Calculated properties

orthorhombic TiGeO4 in Cmmm, no. 65 / PBE+U / min. optical phonon freq. at Γ (imag. as negative) 150.4 cm-1
tetragonal SiZrO4 in I-4m2, no. 119 / rigid-ion Morse (force field) (remark: doubtful: it relaxed to a cell whose proportions differ from the given one's by over 8%) / min. optical phonon freq. at Γ (imag. as negative) -204.6 cm-1
trigonal magnesium germanium nitride in P3m1, no. 156, (0001) in-plane biaxial strain of +3%, no out-of-plane cell relaxation / PET-OMAD-S (machine-learned potential) / min. optical phonon freq. at Γ (imag. as negative) 166.7 cm-1
monoclinic Sc2YN3 in C2/m, no. 12 / r2SCAN / min. optical phonon freq. at Γ (imag. as negative) 163.6 cm-1
trigonal HfWCr2N4 in P3m1, no. 156 / MACE-MPA-0 (machine-learned potential) / min. optical phonon freq. at Γ (imag. as negative) 42.52 cm-1
rhombohedral AlYS3 in R-3c, no. 167 / SevenNet-l3i5 (machine-learned potential) / min. optical phonon freq. at Γ (imag. as negative) -129.7 cm-1
Pd4GeSi3 in R3 / PET-OMat-S (machine-learned potential) / min. optical phonon freq. at Γ (imag. as negative) 66.52 cm-1
trigonal CuMg2PAs in P3m1, no. 156 / PET-OMAD-S (machine-learned potential) / min. optical phonon freq. at Γ (imag. as negative) 110.8 cm-1
orthorhombic AuSi4 in Ccce, no. 68 / PBEsol / min. optical phonon freq. at Γ (imag. as negative) 21.03 cm-1
H2CdO2, isolated sheet, ε_biax = -2% in plane / PET-OMat-S (machine-learned potential) / min. optical phonon freq. at Γ (imag. as negative) 206.6 cm-1
tetragonal Cd5S4Te in I4/m, no. 87 / SevenNet-l3i5 (machine-learned potential) / min. optical phonon freq. at Γ (imag. as negative) -37.41 cm-1
tetragonal Ti2PbSnO6 in P4mm, no. 99 / PBE / min. optical phonon freq. at Γ (imag. as negative) 73.73 cm-1 / ⟨ε∞⟩ 6.217 / direction-averaged n(0) 2.493 / extraordinary minus ordinary refractive index -0.030
trigonal Rb3As5O9 in P31m, no. 157 / MACE-MPA-0 (machine-learned potential) / min. optical phonon freq. at Γ (imag. as negative) 13.44 cm-1
NaCa2Nb3O10 in P4/mmm / r2SCAN / min. optical phonon freq. at Γ (imag. as negative) -136.8 cm-1
tetragonal SnGeSeTe in P4mm, no. 99 / PBE / min. optical phonon freq. at Γ (imag. as negative) 38.00 cm-1
tetragonal In2PAs in P-4m2, no. 115 / GFN1-xTB (tight binding) / min. optical phonon freq. at Γ (imag. as negative) 33.30 cm-1
orthorhombic Al2Ti in Cmmm, no. 65, under uniaxial strain of +2.4% in the [100] direction / PET-OMat-S (machine-learned potential) / min. optical phonon freq. at Γ (imag. as negative) 201.7 cm-1
tetragonal PtK2H4 in I4/mmm, no. 139, under uniaxial strain of -0.8% in the [100] direction / PBEsol / min. optical phonon freq. at Γ (imag. as negative) 94.36 cm-1 / ⟨ε∞⟩ 2.967 / direction-averaged n(0) 1.722
rhombohedral Pb2CGe in R3m, no. 160 / PBE / min. optical phonon freq. at Γ (imag. as negative) 40.03 cm-1
hexagonal GaAlSr in P-6m2, no. 187 / r2SCAN / min. optical phonon freq. at Γ (imag. as negative) 94.99 cm-1
Na2MnSnTe4 in Cm / MACE-MPA-0 (machine-learned potential) / min. optical phonon freq. at Γ (imag. as negative) 33.36 cm-1
monoclinic SnSi7 in Pm, no. 6 / AM05 / min. optical phonon freq. at Γ (imag. as negative) -67.33 cm-1
trigonal Mg2CaSb2 in P-3m1, no. 164, under uniaxial strain of +1% in the [11-20] direction / PBE / min. optical phonon freq. at Γ (imag. as negative) 74.28 cm-1 / ⟨ε∞⟩ 10.70 / direction-averaged n(0) 3.271
tetragonal MgNa4Te2Cl2 in I4/mmm, no. 139 / PBE (remark: doubtful) / min. optical phonon freq. at Γ (imag. as negative) 10.82 cm-1